Relaxed structures from a DFT study of C on O's site in a stack of amorphous Al2O3 between TiN(001) electrodes with 5.2 more O per nm²

They can include metastable forms and reference structures, such as a clean host or a free molecule. Learned potentials proposed many of the starting structures, and made any amorphous part.

A periodic cell (Al68N65O114Ti65), relaxed in HSE06:
312
Lattice="10.79 0 0 0 10.79 0 0.1492 -0.0123 27.499" pbc="T T T"
Ti 8.823 4.111 0.039
Ti 1.411 9.264 0.001
Ti 2.303 5.034 0.139
N 4.319 5.449 0.146
Ti 6.313 5.928 0.074
Ti 10.628 6.828 0.14
Ti 8.077 8.495 0.12
N 0.974 0.536 0.183
N 5.14 1.319 0.203
N 9.298 2.178 0.174
N 2.669 2.975 0.194
N 6.805 3.816 0.198
N 0.157 4.617 0.155
N 8.477 6.352 0.172
N 5.94 7.953 0.244
N 10.118 8.827 0.229
N 7.626 10.451 0.191
N 1.819 7.16 0.284
N 3.484 9.624 0.252
N 9.704 0.099 2.219
N 3.072 0.918 2.236
N 7.219 1.737 2.228
N 0.581 2.578 2.21
N 4.726 3.39 2.248
N 8.874 4.232 2.162
N 2.245 5.05 2.222
N 6.381 5.895 2.187
Ti 8.424 6.309 2.235
N 10.542 6.732 2.223
N 3.896 7.55 2.242
N 8.043 8.397 2.208
N 1.414 9.239 2.234
N 5.556 10.045 2.248
Ti 0.959 0.503 2.268
Ti 5.162 1.369 2.252
Ti 9.283 2.133 2.268
Ti 2.7 2.933 2.272
Ti 6.765 3.808 2.253
Ti 0.159 4.612 2.254
Ti 4.356 5.424 2.291
Ti 1.88 7.2 2.305
Ti 5.895 7.955 2.276
Ti 10.166 8.867 2.302
Ti 3.446 9.673 2.281
Ti 7.66 10.479 2.281
N 5.142 1.323 4.341
N 9.3 2.157 4.338
N 2.659 2.987 4.337
Ti 8.929 4.22 4.341
N 0.165 4.647 4.33
Ti 2.195 5.065 4.338
Ti 6.406 5.906 4.32
N 8.47 6.309 4.329
Ti 10.532 6.676 4.324
N 5.98 7.97 4.343
Ti 8.027 8.423 4.347
N 7.638 10.471 4.348
Ti 9.685 0.121 4.352
N 0.998 0.505 4.353
Ti 3.101 0.899 4.383
Ti 7.2 1.708 4.367
Ti 0.609 2.619 4.376
Ti 4.701 3.392 4.396
N 6.806 3.811 4.353
N 4.312 5.478 4.369
N 1.817 7.139 4.365
Ti 3.915 7.565 4.387
N 10.118 8.806 4.366
Ti 1.403 9.196 4.354
N 3.485 9.62 4.356
Ti 5.579 10.037 4.366
Ti 0.961 0.432 6.441
Ti 5.176 1.343 6.423
Ti 9.297 2.133 6.424
Ti 2.671 2.951 6.415
Ti 0.154 4.694 6.395
Ti 8.464 6.34 6.416
Ti 1.808 7.175 6.45
Ti 5.956 7.941 6.403
Ti 3.432 9.644 6.424
Ti 7.697 10.445 6.416
N 9.715 0.081 6.485
N 3.07 0.9 6.51
N 7.233 1.735 6.492
N 0.584 2.572 6.493
N 4.731 3.389 6.512
Ti 6.798 3.852 6.462
N 8.894 4.24 6.485
N 2.231 5.057 6.49
Ti 4.337 5.444 6.46
N 6.401 5.907 6.488
N 10.53 6.728 6.464
N 3.9 7.551 6.505
N 8.049 8.396 6.511
Ti 10.164 8.81 6.459
N 1.41 9.207 6.502
N 5.564 10.037 6.475
N 1.021 0.481 8.512
N 5.143 1.319 8.485
N 9.319 2.155 8.462
N 2.665 2.952 8.5
N 6.831 3.832 8.498
N 0.153 4.673 8.549
N 4.331 5.481 8.497
N 8.445 6.336 8.471
N 1.791 7.125 8.481
N 5.997 7.959 8.492
N 10.117 8.821 8.531
N 3.489 9.611 8.486
N 7.657 10.478 8.521
Ti 7.239 1.663 8.634
Ti 0.626 2.575 8.608
Ti 4.635 3.323 8.614
Ti 8.957 4.205 8.615
Ti 3.942 7.587 8.629
Ti 3.087 0.857 8.661
Ti 2.154 5.088 8.696
Ti 6.484 5.98 8.661
Ti 8.003 8.475 8.701
Ti 5.552 10.015 8.714
Ti 1.424 9.166 8.819
Ti 9.764 0.117 8.886
Ti 10.453 6.743 8.883
O 7.229 2.002 10.427
O 4.863 3.595 10.464
O 8.698 4.148 10.52
O 2.542 5.081 10.476
O 6.284 5.627 10.473
O 3.96 7.281 10.505
O 1.654 9.001 10.52
O 5.516 9.9 10.524
O 9.824 0.184 10.609
O 3.189 0.92 10.634
O 0.593 2.587 10.563
O 10.154 6.841 10.605
Al 6.771 3.835 10.671
Al 4.411 5.484 10.706
O 7.909 8.605 10.744
Al 10.053 3.454 11.435
Al 1.952 1.862 11.54
Al 2.736 8.095 11.546
Al 4.467 0.154 11.721
Al 9.241 7.904 11.657
Al 6.898 9.631 11.861
Al 7.336 1.743 12.194
Al 2.038 4.912 12.219
O 6.205 0.417 12.306
O 2.727 3.234 12.307
Al 10.182 0.025 12.352
O 9.131 2.226 12.417
O 6.406 3.245 12.436
O 10.444 9.03 12.354
O 3.72 9.373 12.372
O 0.27 4.474 12.451
O 4.405 5.171 12.494
O 2.092 6.722 12.462
O 1.075 0.825 12.669
Al 4.543 3.255 12.688
O 8.341 10.374 12.883
O 4.223 1.373 13.095
O 8.661 7.544 13.329
O 6.158 8.661 13.301
Al 4.452 8.756 13.835
Al 10.597 8.212 13.877
O 1.596 8.629 14.09
Al 9.427 2.465 14.179
Al 4.807 5.542 14.241
O 10.087 0.602 14.263
Al 0.136 4.629 14.317
O 2.064 4.936 14.317
O 0.096 6.476 14.255
Al 2.059 6.831 14.288
Al 7.176 7.584 14.257
O 9.077 4.215 14.362
O 6.57 5.927 14.439
O 3.939 7.145 14.354
Al 1.051 1.198 14.468
O 4.482 3.792 14.524
Al 8.489 0.017 14.583
O 0.32 2.829 14.579
O 7.848 1.709 14.682
Al 4.098 0.934 14.804
O 2.641 1.879 15.039
O 3.868 9.919 15.079
Al 2.862 3.604 15.22
Al 7.886 5.045 15.287
O 10.034 8.557 15.488
Al 2.166 9.228 15.647
O 1.299 10.767 15.821
O 5.373 1.404 15.97
Al 6.882 2.264 16.012
Al 10.52 6.703 16.025
O 6.379 8.096 15.956
O 1.634 7.259 16.076
O 8.676 6.315 16.225
O 8.164 10.211 16.177
O 0.109 4.949 16.304
O 7.04 3.955 16.358
O 4.531 5.658 16.486
O 2.525 3.804 16.991
Al 5.594 6.879 17.038
O 9.761 1.848 17.111
Al 9.614 9.14 17.071
Al 6.939 9.367 17.095
O 0.367 2.176 17.306
Al 1.113 0.512 17.484
Al 0.827 3.964 17.517
O 2.502 9.054 17.456
O 10.441 7.444 17.685
O 3.592 0.684 17.774
O 7.135 1.825 17.768
Al 3.737 4.843 17.85
Al 1.538 7.511 17.836
Al 5.288 1.386 17.854
Al 8.502 6.748 17.978
O 8.174 8.5 17.991
O 10.717 10.092 18.014
O 6.803 6.041 18.11
Al 4.044 9.586 18.128
O 5.789 10.282 18.076
O 4.987 3.392 18.175
Al 6.782 4.169 18.224
O 4.816 7.886 18.27
O 2.245 5.975 18.413
O 8.607 3.905 18.55
Al 8.719 2.121 18.565
O 1.519 0.608 19.23
O 0.394 4.003 19.31
Al 3.214 1.011 19.503
O 4.308 5.487 19.564
O 9.249 6.306 19.586
O 1.21 7.987 19.598
Al 0.726 9.862 19.727
O 5.087 1.346 19.782
Al 9.531 4.573 19.878
Al 5.227 7.109 19.942
O 3.794 10.026 19.866
O 6.565 3.869 20
O 9.177 1.561 20.135
O 3.024 2.744 20.075
Al 4.871 3.182 20.135
Al 2.742 6.308 20.104
Al 10.363 7.551 20.201
O 9.9 9.282 20.322
Al 5.655 10.338 20.31
O 6.231 8.599 20.376
Al 1.54 3.501 20.652
O 3.658 7.597 20.919
O 1.875 5.191 21.183
O 6.33 6.321 21.237
O 7.092 0.196 21.267
O 1.603 9.953 21.333
Al 8.74 10.255 21.313
O 9.152 4.076 21.51
Al 6.536 4.583 21.602
Al 3.317 9.282 21.576
Al 9.653 2.223 21.746
O 10.663 6.872 21.818
O 0.612 2.661 21.87
O 5.11 3.539 21.916
Al 6.828 7.892 21.896
O 4.916 10.054 21.997
O 8.41 8.635 22.195
O 9.872 0.387 22.314
Al 1.014 5.745 22.62
Al 5.999 0.381 22.8
Al 0.661 10.492 22.755
Al 9.713 7.772 23.053
O 7.188 4.706 23.238
O 4.675 1.393 23.449
O 8.99 2.498 23.447
O 2.932 9.508 23.419
O 2.7 3.553 23.462
Al 8.987 4.413 23.537
O 0.21 8.911 23.51
O 1.586 0.963 23.585
Al 4.417 3.361 23.62
O 2.048 6.761 23.623
O 6.353 7.744 23.602
Al 1.199 2.755 23.701
O 0.166 4.574 23.661
O 8.967 6.386 23.8
O 4.646 5.308 23.873
O 7.34 10.636 23.858
Al 3.242 0.422 24.044
Al 6.237 5.974 24.11
Al 1.803 8.412 24.25
Al 8.515 1.13 24.527
Al 3.245 5.928 24.695
Al 6.952 9.05 24.732
O 9.696 0.282 25.522
O 0.687 2.888 25.509
O 4.822 3.318 25.457
O 9.184 4.512 25.569
Al 0.315 4.755 25.567
Al 8.73 6.419 25.618
O 3.813 7.33 25.607
O 3.251 0.761 25.722
O 7.409 1.822 25.68
O 6.897 5.993 25.706
O 8.242 8.266 25.656
O 5.686 9.74 25.688
O 2.127 5.106 25.756
O 10.612 6.553 25.799
O 1.585 9.106 25.784
Ti 4.872 3.362 27.166
Ti 9.852 0.125 27.275
Ti 3.241 0.901 27.431
Ti 7.323 1.696 27.403
Ti 0.756 2.524 27.352
Ti 3.991 7.539 27.367
Ti 5.654 9.979 27.431
